DFT results

## InBAsP in Pmn21, (100) surface, 7.4 Å film
PBEsol results
calculated electronic band gap: 1.09 eV